DFT results

Task: estimate the optB88-vdW on rev-vdW-DF2 geometries result for an ordered monolayer of the alcohol C10H5F17O (R-OH → RO* + ½ H2, R = 1H,1H,2H,2H-perfluorodecyl) on bare TiN(100) (3.74 molecules per nm², 2 per cell) (remark: this kind of calculation missed its lab check; such changes were mostly too negative; noisy by about 0.05 eV).
Answer: work function change upon coating 1.96 eV

Q: What does r2SCAN+rVV10 on r2SCAN geometries give for one impact of a neutral 25 eV Kr atom on GaN(0001) with 0.75 ML Cl (three per four top-layer Ga atoms) (perpendicular incidence, path 1.42 Å from Cl lying 1.8 Å above the top and 0.16 Å from Ga lying 0.1 Å below the top, slab temperature 0 K) (remark: not checked against measurements; one trajectory, not a mean; too near zero to tell its sign)?
A: The net energy change of the relaxed slab plus any departed species at rest, relative to the pristine slab and the free projectile is 0.02 eV.

Q: What does HSE06 on r2SCAN+rVV10 geometries give for a vacancy of O at the head-to-tail 90° domain wall on (011) in polar orthorhombic (Pca21) HfO2 (a twin that exchanges b and c, by the operation (a,c,b), charge 0, defect at (0.25, 0.75, 0.25) of the non-polar parent's cell, O site 3-fold in one domain and 4-fold in the other, one defect per 74 Å² of wall) (remark: not checked against measurements)?
A: The absolute difference in defect energy between the two domains is 0.256 eV.

Q: What does r2SCAN meta-GGA give for an O atom (bonded to 3 In and 1 Zn; 3.19 Å from the defect) at an O vacancy holding two H (charge 0; as two H on metals; the missing O was bonded to 4 Zn; nearest metals Zn at 1.9 Å, Zn at 1.9 Å, Zn at 1.9 Å, Zn at 2.2 Å and Ga at 3.5 Å) in amorphous In-Ga-Zn oxide (In:Ga:Zn = 5:1:6) (remark: not checked against measurements; a learned potential made the glass; with the core hole its sign may differ)?
A: The initial-state oxygen 1s core-electron binding energy minus its mean value in the film without defects is -0.04 eV and the initial-state O 1s core-level binding energy shift relative to the same atom in the defect-free structure is -0.19 eV.

Q: What does B3LYP-D4/C-PCM give for the fourth transition state in the aqueous cleavage of the Si-N bond of Si(NH2)2(OH)-NHSiH3 (a cluster model of silicon nitride) by acid hydrolysis with H3O⁺ (4 further explicit waters, etchant at 1 mol/L, associative path; at this point: Si-O forms)?
A: The interatomic distance r(Si-N) for the bond to the departing group is 1.773 Å, the abs(ν_imag) is 86 cm⁻¹, the Si-O distance (forming bond) is 2.649 Å and the angle between the forming bond and the leaving-group bond is 77 degrees.

Q: What does r2SCAN meta-GGA give for an In atom (with a share of the trapped electrons; neighbours O at 2.05, 2.21 and 2.22 Å; nearest metal Zn at 2.71 Å; 3.73 Å from the defect) at interstitial H (charge -1; as a hydroxyl; nearest metals In at 2.7 Å, Zn at 2.7 Å, Zn at 2.7 Å, Ga at 2.9 Å and Zn at 3.0 Å) in a-In–Ga–Zn–O with cation ratio In:Ga:Zn = 2:1:2 (remark: not checked against measurements; a learned potential made the glass; metals trap two of the electrons, and in HSE06 such forms are almost never as stable as charge +1; includes a lasting rearrangement of the glass; without the cell's charged background, about 0.2 eV higher per unit of positive charge; with the core hole its sign may differ)?
A: The initial-state indium 1s core-electron binding energy minus its mean value in the film without defects is 0.17 eV and the initial-state In 1s core-level binding energy shift relative to the same atom in the defect-free structure is 0.08 eV.

Q: What does rev-vdW-DF2//r2SCAN+rVV10 give for the removal of one surface atom as RuBr4(g) on initially bare Ru(10-10), after adsorbing 13.1 Br per nm² (0.92 nm² cell) (remark: not checked against measurements; a rebuilt layer, which a real surface needn't reach; an upper bound; its electronic state is in doubt; r2SCAN+rVV10's magnetism here may be an artefact)?
A: The lowest-energy removal cost among the sites examined, any ligands taken off the surface is 0.32 eV.

Q: What does B3LYP-D4/C-PCM give for the first intermediate in the aqueous cleavage of the Si-Si bond of SiF2-Si on an edge of a ten-atom cage cut from silicon and capped with H, as on a (100) face (a cluster model of silicon) by F⁻ with NH4⁺ (3 further explicit waters, etchant at 1 mol/L, its parts already together, associative path; at this point: adduct)?
A: The Si–Si_LG distance (LG: leaving group) is 2.359 Å.

Q: What does DD-RSH-CAM give for Sn on Zn's site in MgZn7Se8 in F-43m (an ordered alloy, on the 4b site with 4 Se neighbours at a mean 2.47 Å)?
A: The nearest-neighbour Sn–Se distance, charge state +2 is 2.55 Å, the off-center distance of the Sn dopant, charge state +2 is 0.01 Å, the nearest-neighbour Sn–Se distance, charge state +1 is 2.67 Å, the off-center distance of the Sn dopant, charge state +1 is 0.03 Å, the nearest-neighbour Sn–Se distance, charge state 0 is 2.76 Å and the off-center distance of the Sn dopant, charge state 0 is 0.40 Å.

Q: What does r2SCAN meta-GGA give for a Zn atom (bonded to 4 O; 3.19 Å from the defect) at interstitial H (charge -1; as H on metal; nearest metals Ga at 1.6 Å, Ga at 2.7 Å, Ga at 2.9 Å, Zn at 3.2 Å and Zn at 3.4 Å) in amorphous In-Ga-Zn oxide (In:Ga:Zn = 1:2:1) (remark: such values missed their lab check; a learned potential made the glass; usually not the lowest form at this charge)?
A: The zinc-67 quadrupolar coupling C_Q is -22.2 MHz and the asymmetry parameter η of the electric field gradient tensor is 0.78.

Task: estimate the PBEsol ΔSCF on r2SCAN+rVV10 geometries result for an O atom (bonded to H and C, and to Zn of the surface; donating an H bond to O) of intact adsorbed EtOH on bare (10-10) facet of hexagonal wurtzite ZnO (adsorbed at a surface density of 0.75 × 10¹⁴ per cm²).
Answer: BE(O 1s) relative to E_vac of the surface prior to adsorption (single-line experimental calibration) 537.95 eV and O 1s binding energy shift relative to the substrate peak 2.33 eV

Q: What does r2SCAN+rVV10 give for the band of the bend of NH bonded to Ru and Si (the lower in wavenumber of 2 such; one mode per cell) at the reacting site after the step N-H* + RuCp2 → N-Ru(C5H5)* + CpH on β-Si3N4(0001) functionalized with NH2 at 6.0/nm² and NH at 6.0/nm² (1.5 nm² surface cell) (remark: the product may have lower forms; less sure, as it couples to atoms that were held)?
A: The weight of the assigned motion in the band is 80 %.

Task: estimate the PBEsol ΔSCF on HSE06 geometries result for a Ga atom (bonded to 1 H at 1.70 Å and 4 O at 1.88 to 1.95 Å; bonded to the added H; 0.8 Å into the amorphous InGaZnO4 from the interface) at an O vacancy with added 2 H (charge +2; 1.7 Å into the amorphous InGaZnO4 from the interface) in a stack of amorphous Al2O3 on amorphous InGaZnO4 (remark: atoms' shifts narrowly missed their lab check; one small model of the interface).
Answer: Ga 2p core-electron binding energy shift (ΔCEBE), zeroed at the interior average of the amorphous InGaZnO4 film without the defect 0.43 eV, gallium 2p chemical shift excluding final-state screening, referred to the average photoemission line inside the amorphous InGaZnO4 film without the defect 0.50 eV and Ga 2p binding energy shift arising from final-state effects, relative to the average line inside the amorphous InGaZnO4 in the absence of the defect -0.07 eV

Q: What does PBEsol on r2SCAN geometries give for vacancy-assisted platinum migration in RuSi in Pm-3m (substitutional on the Si site, paired with V_Si) (remark: not checked against measurements)?
A: The solute–vacancy binding enthalpy at 0 K (positive when the pair is bound) is -0.02 eV.

Task: estimate the LAK on r2SCAN geometries result for an In atom (bonded to 6 O at 2.09 to 2.60 Å) in a-In–Ga–Zn–O with cation ratio In:Ga:Zn = 1:4:1 (defect-free quenched configuration #4) (remark: such values missed their lab check, which had only other elements; a learned potential made the glass).
Answer: nuclear quadrupole interaction constant C_Q(¹¹⁵In) 240 MHz

Q: What does PBEsol on r2SCAN+rVV10 geometries give for the 8-formula-unit BaTiO3 perovskite supercell with 1 La substituted for Ba and 1 Sc for Ti (single SQS cell, stress σ = 0, SG R3m, pseudocubic setting with a ≤ b ≤ c) (remark: not checked against measurements)?
A: The average Born effective charge of O along the a axis is -2.99 e, the average Born effective charge of O along the b axis is -2.99 e and the mean cc component of the Born effective charge tensor of O is -2.99 e.

Q: What does r2SCAN+rVV10//rev-vdW-DF2 give for Mo(CH2CHCHCH2)3 adsorbed on Mo(110) with an H precoverage of 11.4 nm⁻² (supercell area of 1.75 nm²) (remark: the same calculation in rev-vdW-DF2 missed its lab check on clean surfaces)?
A: The adsorption energy (negative values indicate binding) is -3.74 eV.

Q: What does HSE06 hybrid DFT give for near-interface P vacancy in a pseudomorphic In0.5Ga0.5P/GaAs(001) heterostructure (3.5 Å into the In0.5Ga0.5P from interface 1, at a site bonded to 2 Ga + 2 In, Fermi level at the VBM of GaAs, against black P) (remark: one site in one model; includes a wider rearrangement of the stack; not checked against measurements)?
A: The defect formation energy in charge state -2 is 5.21 eV.

Task: estimate the LDA on r2SCAN+rVV10 geometries result for a free-standing (111) film of 5 cation layers cut from cubic (Fm-3m) ZrO2 (with 2 × (O replaced by 2 F) on each face per 45 Å² cell) (remark: not checked against measurements; the film left that phase as it relaxed, and what it became depends on the search; the bare film was held to its symmetry).
Answer: reaction energy relative to the bare film per O replaced by 2 F, consuming HF and releasing H2O (negative if favorable) -2.212 eV

Q: What does HSE06 hybrid DFT give for substitutional aluminum (Al_Zr) near the interface in an amorphous ZrO2-on-Al2O3 stack, both layers amorphous (distance to interface 1 = 0.7 Å, in a-ZrO2, O coordination number 7) (remark: one site in one model; this method missed its lab check)?
A: The one third of the trace of the 17O hyperfine tensor A, atom with the most spin, charge state 0 is -40.2 MHz.

Q: What does r2SCAN meta-GGA give for H interstitial near the amorphous Al2O3/amorphous Si3N4 interface (interface 2, depth 4.0 Å (a-Si3N4), coordinated by 1 N at charge +1 and by 1 N at charge -1, E_F = a-Si3N4 VBM, H2 reference molecules) (remark: one site in one model; the H stays a proton, with its electrons on the stack's own atoms; not checked against measurements)?
A: The defect formation energy in charge state 0 is 2.00 eV and the defect formation energy in charge state -1 is 1.88 eV.

Task: estimate the LAK on r2SCAN geometries result for an In atom (bonded to 6 O; 3.29 Å from the defect) at an O vacancy with one H 4.1 Å away (charge -1; as H on metal; the missing O was bonded to 3 In and 1 Ga; the metals nearest to the vacant site are In at 1.6 Å, In at 1.7 Å, In at 2.5 Å, In at 3.3 Å and In at 3.4 Å) in a-In–Ga–Zn–O with cation ratio In:Ga:Zn = 4:1:1 (remark: such values missed their lab check, which had only other elements; a learned potential made the glass; it may ionize in a larger cell; metals trap two of the electrons, and in HSE06 such forms are almost never as stable as charge +1).
Answer: nuclear quadrupole interaction constant C_Q(¹¹⁵In) -231 MHz

Q: What does ωB97M-V/SMD//B3LYP-D4 give for the second transition state in the aqueous cleavage of the Si-Si bond of SiF3-SiH2BH3⁻ (a cluster model of boron-doped silicon) by OH⁻ (3 further explicit waters, etchant at 1 mol/L, associative path; at this point: Si-Si breaks and H transfer) (remark: continuum solvation is poor at so high a charge)?
A: The Si-Si WBO (bond to leaving group) is 0.19, the charge of the central Si in Knizia's intrinsic atomic orbital scheme is 2.03 e and the IAO charge q(Si) of the leaving atom is -0.18 e.

Q: What does rev-vdW-DF2 give for Co/Si-terminated CoSi2(110) with one outermost Co atom replaced by Rh (remark: this method missed its lab check on pure metals)?
A: The Rh-on-Co substitutional formation energy E_form with chemical potentials from the elemental solids (Co ferromagnetic) is -0.75 eV and the segregation energy E_seg with respect to the same type of site at a depth of 3.8 Å (negative if this site is favoured) is -0.79 eV.

Q: What does r2SCAN meta-GGA give for P in place of Mo at the coincidence heterointerface of tetragonal MoSi2(110) and Si-terminated zinc-blende (3C) SiC(111) (solute coverage 1 atom per 0.71 nm², 4:9 coincidence cell, 0.1° rotation, SiC strained -2% and -2.3%) (remark: this method missed its lab check; an idealized interface, with no sites tried inside the SiC)?
A: The Rice-Wang change in cleavage work per impurity atom (negative when embrittling), impurity left on the MoSi2 side of the cleaved interface is -0.97 eV and the change in ideal work of separation per unit area on solute segregation, solute remaining on the MoSi2 surface is -0.22 J m-2.

Task: estimate the harmonic transition-state theory on rev-vdW-DF2 result for Al(CH3)3Cl_ads → Al(CH3)3_ads + Cl_ads on aluminum-terminated NiAl(100) (remark: this method missed its lab check on barriers; a bond is so stretched that an adsorbate may be little more than its pieces).
Answer: log10 of the forward rate constant in s⁻¹ at 200 °C 12.3, log10 of the forward rate constant in s⁻¹ at 300 °C 12.3 and log10 of the forward rate constant in s⁻¹ at 400 °C 12.3

Task: estimate the ωB97M-V/SMD//B3LYP-D4 with 12 explicit outer waters result for [TiCl4(OH)(H2O)]²⁻ dissolved in water (octahedral structure, 2S + 1 = 2).
Answer: total intrinsic atomic orbital (IAO) charge on the outer waters -0.35 e

Q: What does RPBE on rescaled r2SCAN geometries give for I trapped at a vacancy of Al in TiAl3 in I4/mmm (the lowest of the inequivalent Al sites, I next to 4 Ti and 8 Al, including the vacancy's formation, I taken from I2 gas, removed Al referred to the pure element) (remark: not checked against measurements)?
A: The dissolution energy neglecting zero-point vibrations is 2.45 eV and the solution energy with zero-point vibrational energy (ZPVE) evaluated at the r2SCAN level is 2.47 eV.

Q: What does LAK with a full core hole on r2SCAN geometries give for an O atom (of a hydroxyl; neighbours Ga at 1.95 Å (which has 4 O), Ga at 1.99 Å (5 O); H at 0.977 Å; 0.98 Å from the defect) at interstitial H (charge +1; as a hydroxyl; nearest metals Ga at 2.5 Å, Ga at 2.5 Å, Zn at 2.6 Å, Zn at 2.9 Å and Ga at 3.1 Å) in non-crystalline Ga-Zn oxide of metal composition Ga:Zn = 5:1 (1 eV line broadening, absolute energy scale set by the measured peak of ZnO) (remark: such values missed their lab check; a learned potential made the glass)?
A: The E_onset (O K-edge, σ = 0.25 Mb) is 533.98 eV, the centre of gravity of the oxygen K-edge X-ray absorption spectrum over 528–548 eV is 539.27 eV, the oxygen K-edge absorption peak energy (1st of 2 peaks) is 535.8 eV and the photon energy of O K-edge absorption peak 2 of 2 is 539.0 eV.

Task: estimate the ωB97M-V//PBE0-D3(BJ) result for the gas-phase reaction cyclo[CH2CH2CHCHCHCHCHCH] → cyclo[CCHCH2CHCHCHCHCH] + H2 (remark: not checked against measurements; a species has a lower, rearranged form).
Answer: reaction enthalpy at 298 K 120.0 kJ/mol

Q: What does HSE06-D3//r2SCAN+rVV10 give for O3 on Ge(100)-(2×1) where every dimer carries one SH on one atom and one H on the other, the SH always on the same side of the row (associative (non-dissociative) adsorption at 0.78 nm⁻²) (remark: not checked against measurements; at best metastable, as a reacted form is lower in r2SCAN+rVV10; a bond of the surface opens)?
A: The E_ads (negative for stable adsorption) is -1.06 eV.

Q: What does r2SCAN-D4//ωB97X-D3(BJ) give for the gas-phase oxidative addition RhCp(CO) + HF → RhHCpF(CO) (remark: the same calculation in ωB97M-V missed its lab check on transition metals' reaction enthalpies)?
A: The enthalpy of reaction at 298 K is -93.6 kJ/mol.